Calculated properties

r2SCAN+rVV10 run on Sn2SeS3 (Cm, no. 8) finished: electron mass (at 13° from c) = 0.36 m_e, electron mass (along b) = 0.40 m_e, electron mass (at 13° from the normal to the bc plane) = 1.2 m_e
r2SCAN+rVV10 run on HfRbSe2F (P2_1/m, no. 11) finished: electron mass (along b) = 0.23 m_e, electron mass (along c) = 5.8 m_e
r2SCAN+rVV10 run on K2NdTmS4 (P2/m) finished: electron mass (along b) = 0.47 m_e, electron mass (at 6° from the normal to the bc plane) = 0.57 m_e, electron mass (at 6° from c) = 0.81 m_e
r2SCAN+rVV10 run on ZnHgTe2 (I-42d, no. 122) finished: electron mass (in the ab plane) = 0.057 m_e, electron mass (along c) = 0.059 m_e
r2SCAN meta-GGA run on Sr2AlCO3F5 (P2_1/c, no. 14) finished: electron mass (at 6° from a) = 1.6 m_e, electron mass (at 6° from the normal to the ab plane) = 2.2 m_e, electron mass (along b) = 3.2 m_e
r2SCAN meta-GGA run on Y3LaN4 (P2/c, no. 13) finished: electron mass (along [101]) = 0.19 m_e, electron mass (along b) = 0.20 m_e, electron mass (along [10−1]) = 0.58 m_e
r2SCAN+U run on MnNaP2O7 (P2_1, no. 4) finished: electron mass (at 4° from a) = 8.2 m_e, electron mass (along b) = 12 m_e
r2SCAN meta-GGA run on Ba5B3O9Cl (C222_1, no. 20) finished: electron mass (along c) = 0.62 m_e, electron mass (along b) = 0.71 m_e, electron mass (along a) = 0.81 m_e
r2SCAN+rVV10 run on PmNd2Na3Te6 (C2/m, no. 12) finished: electron mass (along b) = 0.39 m_e, electron mass (along a) = 0.40 m_e, electron mass (normal to the ab plane) = 0.56 m_e
r2SCAN+U run on Co2OF3 (Imma, no. 74) finished: electron mass (along c) = 4.4 m_e, electron mass (along b) = 6.8 m_e, electron mass (along a) = 12 m_e
r2SCAN+rVV10 run on TcTlH2Cl8 (C2/m, no. 12) finished: electron mass (along c) = 1.8 m_e, electron mass (along b) = 6.1 m_e, electron mass (normal to the bc plane) = 19 m_e
r2SCAN meta-GGA run on Ta2Bi2BaO9 (I4/mmm, no. 139) finished: electron mass (in the ab plane) = 0.33 m_e, electron mass (along c) = 14 m_e